Simulation summary

Crystal & Space group & System & Functional & Remark & Result \\
\hline
Cd substituting for Ti at the (11-21)[1-100] symmetric tilt grain boundary in hcp Ti & - & 1 Cd atom per 0.25 nm² of GB, loaded normal to the GB at 0 K, lateral dimensions fixed, 36-site bicrystal, minimum width 5.1 Å, GB spacing 13 Å, strain relative to the clean bicrystal length, tension positive & DFT-PBEsol & a lower structure of the boundary may exist; the cell's two boundaries interact; the boundary hardly binds this guest, so it's unlikely to reach this coverage & normal stress (at 18% strain) 15.4 GPa; normal stress (at 21% strain) 16.1 GPa; normal stress (at 22.5% strain) 16.2 GPa \\
GeO2 on Ge(001) & - & Ge atom (bonded to 1 F at 1.73 Å, 1 O at 1.74 Å and 2 Ge at 2.43 to 2.47 Å; bonded to the added F; 0.9 Å into the Ge from the interface) at a Ge dangling bond (backed by two Ge and one O) with added F (charge 0; 0.1 Å into the Ge from the interface) in a stack & r2SCAN ΔSCF on HSE06 geometries & atoms' shifts narrowly missed their lab check; one small model of the interface & core-level Ge 2p binding-energy shift (relative to the mean line inside the Ge without the defect) 0.92 eV \\
Si–Si bond scission by HF2⁻ in water for the silicon model cluster SiH(SiH3)2–SiH3 & - & no further explicit waters, etchant at 1 mol/L, direct path with no adduct & ωB97M-V/SMD//B3LYP-D4 & this method missed its lab check; B3LYP-D4 and ωB97M-V disagree, so the saddle may be misplaced; a lower path may exist; with so few waters the barrier may be far off & Gibbs energy barrier at 25 °C (largest rise from the reactants or any minimum reached first) 83.5 kJ/mol; log10 of the Eyring rate per bond in s⁻¹ (25 °C, 1 mol/L of etchant) -1.8; log10 of the second-order Eyring rate constant per bond in L mol⁻¹ s⁻¹ (25 °C, dilute limit) -1.8 \\
gallium zinc oxide (amorphous, 2 Ga per 1 Zn) & - & O atom (bonded to 2 Ga and 1 Zn; 2.95 Å from the defect) at an O vacancy holding one H (charge +1; as H on metal; the missing O was bonded to 3 Ga; nearest metals Ga at 1.8 Å, Ga at 1.9 Å, Ga at 2.9 Å, Ga at 3.5 Å and Zn at 3.5 Å) & HSE06 on r2SCAN geometries & such values missed their lab check; a learned potential made the glass & quadrupole coupling C_Q of ¹⁷O 6.13 MHz \\
CH3CH2OH* dissociating into CH2CH2OH* and H* on Mo (110) precovered with 1.1 methylbenzene per square nanometre & - & surface cell area 1.75 nm² & rev-vdW-DF2 & not checked against measurements & reaction energy (each species adsorbed separately) -0.54 eV \\
monoclinic hafnium(IV) oxide & #14 & Rh incorporated on the Hf sublattice (Rh_Hf), charge +2, spin 3/2, about C1 symmetry, nucleus: O with 3 Hf at 2.16 to 2.21 Å, 2.85 Å from the atom with the most spin & DFT-HSE06 & a lower, rearranged state exists & principal ¹⁷O hyperfine value (smallest in size) 23.2 MHz; principal ¹⁷O hyperfine value (middle in size) 24.1 MHz; principal ¹⁷O hyperfine value (largest in size) -96.4 MHz; core-polarization part of the isotropic ¹⁷O hyperfine coupling 34.3 MHz \\
an N vacancy near the interface of pseudomorphic Al0.5Ga0.5N on GaN(0001) & - & 3.5 Å into the Al0.5Ga0.5N from interface 1, the Ga face, (0001), of GaN against Al0.5Ga0.5N, at a site bonded to 2 Al + 2 Ga & TASK & one site in one model; shallow levels aren't counted & stable charge with the Fermi level at the VBM of GaN 3 e; stable charge with the Fermi level at the CBM of GaN 0.00 e \\
amorphous ZrO2 film on amorphous Al2O3 & - & O atom (bonded to 3 Al at 1.78 to 1.84 Å; 3.4 Å from the defect's centre; 4.6 Å into the amorphous Al2O3 from the other interface) at an O vacancy (charge +2; 5.2 Å into the amorphous Al2O3 from the interface) in a stack & HSE06 ΔSCF & atoms' shifts narrowly missed their lab check; one small model of the interface; includes a wider rearrangement of the stack; includes this model's interface dipole & core-level O 1s binding-energy shift (relative to the mean line inside the amorphous ZrO2 without the defect) 2.07 eV \\
the aqueous cleavage of the Si-C bond of Si(OH)3-CH2F (a cluster model of a low-k film, as made or after a plasma) by water & - & 3 further explicit waters, in pure water, associative path & ωB97M-V/SMD//B3LYP-D4 & this method missed its lab check & gas-phase electronic part of the Gibbs energy barrier at 25 °C 115.8 kJ/mol; continuum solvation part of the Gibbs energy barrier at 25 °C 6.3 kJ/mol; zero-point part of the Gibbs energy barrier at 25 °C 7.1 kJ/mol; thermal enthalpy part of the Gibbs energy barrier at 25 °C -5.0 kJ/mol; entropic (-TΔS) part of the Gibbs energy barrier at 25 °C 53.1 kJ/mol \\
N2* dissociation to 2 N* on NH/Ru(10-15) at a coverage of 8.9 NH/nm² & - & surface cell area 1.35 nm² & harmonic transition-state theory on rev-vdW-DF2 & this method missed its lab check on clean surfaces' barriers; the layer rearranges into a higher form than its reference, and a lower one may exist; the barrier may be too high, as the path starts above the reactants' lowest state & log10 of the backward rate constant in s⁻¹ (300 °C, per site at unit coverages) 3.7 \\
monoclinic zirconium(IV) oxide & #14 & Ti incorporated on the Zr sublattice next to C incorporated on the O sublattice (Ti_Zr–C_O), most stable geometry for each charge state & DFT-r2SCAN & not checked against measurements & relaxation volume (charge -2, Fermi level at the valence band top) 4.4 Å³; relaxation volume (charge -2, Fermi level at the conduction band bottom) 4.2 Å³; slope of the formation energy with tensile biaxial strain in the (001) plane (charge -2, Fermi level at the valence band top) -57 meV/%; slope of the formation energy with tensile strain under uniaxial stress along [100] (charge -2, Fermi level at the valence band top) -97 meV/% \\
SiCl2CH3* → SiClCH3* + Cl* on the Si/Ti-terminated C54-TiSi2(131) surface (lattice parameters a < b < c) & - & - & rev-vdW-DF2 & this method missed its lab check & activation barrier from the adsorbed reactant 0.05 eV \\
amorphous In-Ga-Zn-O (In:Ga:Zn = 10:1:1) & - & O atom (bonded to 1 In and 3 Zn at 1.92 to 2.30 Å), defect-free, melt-quenched sample 5 & r2SCAN with semicore states & such values missed their lab check; a learned potential made the glass & quadrupole coupling C_Q of ¹⁷O -2.07 MHz \\
wet-etch step in which H2SO4 in water breaks the Zr-O bond of the ZrO2 cluster model Zr(OH)3-OZr(OH)3 & - & route starting with metal binding of the new group, in 1 M pre-associated etchant with 3 extra explicit solvent waters & ωB97M-V/C-PCM//B3LYP-D4 & this method missed its lab check; includes the metal's uptake of water; the metal may hold too few waters; forms with a further bridge, which can be much lower, were left out & Gibbs energy of the first transition state relative to the separated reactants (Zr-O forms, 25 °C) -135.4 kJ/mol; Gibbs energy of the second intermediate relative to the separated reactants (with the bond whole and a new group other than water on the metal, 25 °C) -208.3 kJ/mol; Gibbs energy of the third intermediate relative to the separated reactants (with the bond whole and a new group other than water on the metal, 25 °C) -149.9 kJ/mol \\
amorphous In-Ga-Zn oxide (In:Ga:Zn = 3:1:1) & - & O atom (bonded to 3 In; to 3 In and 1 Ga without the defect; 2.68 Å from the defect) at an O vacancy (charge +2; the missing O was bonded to 4 In; nearest metals In at 2.2 Å, In at 2.6 Å, In at 2.7 Å, In at 3.1 Å and In at 3.6 Å) & HSE06 on r2SCAN geometries & such values missed their lab check; a learned potential made the glass & quadrupole coupling C_Q of ¹⁷O 4.45 MHz \\
stepped Ag(100) surface with a single Mn adatom at a close-packed step & - & - & transition-state theory on PBEsol with r2SCAN+rVV10's prefactor & the same calculation in r2SCAN+rVV10 missed its lab check on barriers & rate per path of hopping on the terrace (25 °C) 390 s⁻¹; rate per path of hopping on the terrace (100 °C) 39000 s⁻¹; rate per path of hopping on the terrace (250 °C) 7.4e+06 s⁻¹; rate per path of hopping on the terrace (400 °C) 1.4e+08 s⁻¹ \\
amorphous In-Ga-Zn-O (In:Ga:Zn = 2:1:3) & - & O atom (neighbours Zn at 2.03 Å (which has 4 O), In at 2.10 Å (5 O), Zn at 2.17 Å (5 O), In at 2.17 Å (6 O); 3.36 Å from the defect) at an O vacancy (charge 0; the missing O was bonded to 2 In and 2 Zn; nearest metals Zn at 1.4 Å, In at 1.8 Å, Zn at 1.9 Å, In at 2.5 Å and In at 3.5 Å), broadening of 1 eV, energy axis shifted so the ZnO peak matches experiment & r2SCAN with half a core hole & not checked against measurements; a learned potential made the glass & peak cross-section of the O K-edge absorption (1st of 3 peaks) 0.91 Mb; peak cross-section of the O K-edge absorption (2nd of 3 peaks) 0.84 Mb; peak cross-section of the O K-edge absorption (3rd of 3 peaks) 0.90 Mb \\
H3O⁺-promoted hydrolysis of the Si–N bond of the Si3N4 model cluster SiF3-NHSiH3 in water & - & associative attack at 1 molar etchant, with 2 more water molecules included explicitly & r2SCAN-D4/SMD//B3LYP-D4 & this method missed its lab check & Gibbs energy of the third intermediate relative to the separated reactants (adduct, 25 °C) -3.5 kJ/mol; Gibbs energy of the fourth transition state relative to the separated reactants (Si-O breaks and H transfer, 25 °C) 28.4 kJ/mol; Gibbs energy of the fourth intermediate relative to the separated reactants (adduct, 25 °C) 2.6 kJ/mol; Gibbs energy of the fifth transition state relative to the separated reactants (Si-N breaks and 2 H transfers, 25 °C) 22.1 kJ/mol; Gibbs energy of the product complex relative to the separated reactants (25 °C) -41.6 kJ/mol \\
4H-carborundum & - & F incorporated on the C sublattice next to Be incorporated on the Si sublattice (F_C–Be_Si), 4H polytype, charge 0, spin 1/2, on the hexagonal site of Si and the quasi-cubic site of C, about C1 symmetry, nucleus: Si with 3 C at 1.83 to 1.85 Å and 1 F at 1.85 Å, 3.45 Å from the atom with the most spin & DD-PBE0 on HSE06 geometries & this charge is never the stable one & net spin on the atom (in its Voronoi cell) 0.039 electrons \\
reaction Al(CH3)3* → Al(CH3)2* + CH3* on Al/Ni-terminated NiAl(110) precovered with 3.0 (EtCp) per nm² & - & surface cell area 1.64 nm² & harmonic transition-state theory on rev-vdW-DF2 & this method missed its lab check on clean surfaces' barriers; it may split as it lands; the saddle has no imaginary mode on a rigid slab; the layer rearranges into a higher form than its reference, and a lower one may exist & log10 of the forward rate constant in s⁻¹ (200 °C) 1.9; log10 of the forward rate constant in s⁻¹ (300 °C) 3.6; log10 of the forward rate constant in s⁻¹ (400 °C) 4.7 \\
boron nitride & #216 & interstitial H atom next to C incorporated on the B sublattice (H_i–C_B), charge -2, C1 but nearly Cs symmetry, local vibrational mode: the highest of 3, mainly a stretch of C-H & DFT-r2SCAN & - & isotope shift of the harmonic wavenumber (D in place of the defect's H) -941.2 cm-1; harmonic H/D wavenumber ratio (D in place of the defect's H) 1.365; isotope shift of the harmonic wavenumber (¹³C in place of ¹²C at the defect's C) -9.0 cm-1 \\
gaseous Ni(MeCp)F & - & name: fluoro(methylcyclopentadienyl)nickel & G0W0@ωB97X-D3(BJ)//ωB97X-D3(BJ) & not checked against measurements & binding energy of occupied level 1 (counted from the highest, with levels of like energy grouped) 8.6 eV; binding energy of occupied level 2 (counted from the highest, with levels of like energy grouped) 8.8 eV; binding energy of occupied level 3 (counted from the highest, with levels of like energy grouped) 9.6 eV; binding energy of occupied level 4 (counted from the highest, with levels of like energy grouped) 9.8 eV; binding energy of occupied level 5 (counted from the highest, with levels of like energy grouped) 10.2 eV; binding energy of occupied level 6 (counted from the highest, with levels of like energy grouped) 10.3 eV \\
Be_i in amorphous Ni50Ta50 & - & seeded in the largest open-volume sites and relaxed, site-averaged & PBEsol on r2SCAN geometries & the same calculation in r2SCAN missed its lab check; a learned potential made the glass; single hops understate the barrier to diffusion & barrier of the easiest single hop 1.24 eV \\
zinc monoxide & #186 & WZ, uniaxial strain ⊥ (11-20), laterally clamped & DFT-r2SCAN & - & true tensile stress (at 1.2% tensile strain) 2.51 GPa; true tensile stress (at 3% tensile strain) 6.08 GPa; true tensile stress (at 6% tensile strain) 11.7 GPa; true tensile stress (at 9% tensile strain) 16.6 GPa; true tensile stress (at 12% tensile strain) 20.9 GPa; true tensile stress (at 15% tensile strain) 24.1 GPa \\